RPBE on r2SCAN geometries run on Si(100)-(2×1), with one H on each dimer atom, after adding 5.1 HCl per nm², one impact of a neutral 25 eV Ar atom, incident along the surface normal, aim point 0.1 Å from the topmost Si, trajectory 1.65 Å from Cl (1.1 Å above the top) and 0.10 Å from a top Si, T = 0 K, at peak force on the projectile (remark: not checked against measurements; one trajectory, not a mean) finished: P.E. w.r.t. the resting slab and a non-interacting projectile = 13.70 eV